Calculated properties

Q: What does r2SCAN+SOC give for ZrRhPtAu (Pmmm, orthorhombic)?
A: The density of states within about 0.2 eV of the Fermi level is 0.104 states/eV per atom.

Task: estimate the HSE06 result for MgYPtGe₂ (I4̄m2, tetragonal).
Answer: density of states within about 0.2 eV of the Fermi level 0.170 states/eV per atom, shear modulus (Hill average) 57.60 GPa, Young's modulus (Hill average) 146.3 GPa, elastic constant C11 168.6 GPa, elastic constant C12 67.13 GPa and elastic constant C13 73.18 GPa